Simulation summary

Crystal	Case	Functional	Remark	⁷¹Ga quadrupole coupling constant (C_Q) [MHz]	Electric field gradient asymmetry parameter
low-density amorphous InGaZnO4 (5.24 g/cm³)	Ga atom (bonded to 4 O; 3.26 Å from the defect) at an O vacancy holding one H (charge +1; as H on metal; the missing O was bonded to 2 In and 1 Ga; nearest metals Ga at 1.8 Å, In at 2.3 Å, In at 2.4 Å, Ga at 3.3 Å and In at 3.4 Å)	r2SCAN	such values missed their lab check; a learned potential made the glass	-20.4	0.72